First-principles data

With LAK on r2SCAN geometries, we obtain for an In atom (bonded to 5 O at 2.08 to 2.25 Å) in InGaZnO4 (amorphous, low density, 5.24 g/cm³) (defect-free, quenched sample 7) (remark: such values missed their lab check, which had only other elements; a learned potential made the glass) a QCC C_Q for In-115 of 217 MHz.